Calculated properties

HSE06 hybrid DFT gives a neutral Ag vacancy in Pd3AgCu2 (P4/mmm) (24-atom cell) (remark: doubtful) a density of states N(E) averaged over approximately E$_F$ ± 0.4 eV of 0.496 states/eV per atom.

AM05 predicts that the (1 1 0) face of Fe-Pd-Al compound FePdAl$_2$ (P4/mmm, tetragonal) (6.2 Å slab) has a net spin moment of 0.4 μ_B/atom.

r²SCAN+D3(BJ) predicts that a sheet of zirconium tantalum selenide (Zr$_2$TaSe$_6$) (R$\bar{3}$, rhombohedral) (2-layer-thick film) has an E$_{vac}$ − E$_F$ of 5.1 eV.

DFT-LDA predicts that the (1 0 0) face of Sc-Ni-In compound Sc$_2$Ni$_2$In (P4/mbm, tetragonal) (10.6 Å slab) has an E$_{vac}$ − E$_F$ of 3.5 eV.

PET-OMat-S (machine-learned potential) predicts that a neutral vacancy on the Te sublattice (site 2 of 3) in ordered Mg$_{0.25}$Hg$_{0.75}$Te (Pmn2$_1$, orthorhombic) (32-atom supercell, elemental reference states) has an E$_{form}$ of 1.6 eV.

r2SCAN meta-GGA predicts that a substitutional Zn impurity at the Cu site (next to 2 Cr and 10 Cu) in Cr-Cu compound CrCu$_7$ (Fm$\bar{3}$m, cubic) (1-in-28 replacement) has a unit-cell edge length a of 7.272 Å, an average bond length at the dopant site (12 nearest neighbors) of 2.587 Å and a relative change in volume per atom of 0.511 %.

DFT-LDA gives a substitutional Cu impurity at the Pt site in A15 PtV$_3$ (1-in-8 replacement) a density of states N(E) averaged over approximately E$_F$ ± 0.4 eV of 1.246 states/eV per atom.

r²SCAN+SOC predicts that yttrium platinum telluride (Y$_2$PtTe) (R$\bar{3}$m, rhombohedral) has a density of states N(E) averaged over approximately E$_F$ ± 0.2 eV of 0.493 states/eV per atom and an avg. Fermi velocity v$_F$ of 2.876 10⁵ m/s.

HISS gives neutral antisite Ta on the Ni sublattice (12-fold site) in tantalum nickel arsenide (TaNi$_7$As$_2$) (I4/mmm, tetragonal) (50-atom supercell) a density of states N(E) averaged over approximately E$_F$ ± 0.4 eV of 0.411 states/eV per atom.

HSE06 hybrid DFT predicts that a (0 1 0)-oriented Mg$_3$S$_2$Se surface (Immm, orthorhombic) (5.3 Å slab) has a valence band maximum below the vacuum level of 5.8 eV.

HISS predicts that the (1 1 0) face of V-Pd compound V$_5$Pd (C2/m, monoclinic) (11.4 Å slab) has a density of states N(E) averaged over approximately E$_F$ ± 0.2 eV of 0.581 states/eV per atom.

r2SCAN meta-GGA gives a (1 0 0)-oriented HgLi$_2$SiSe$_4$ surface (I$\bar{4}$2m, tetragonal) (14.3 Å slab) a computed minimum direct band gap of 1.117 eV.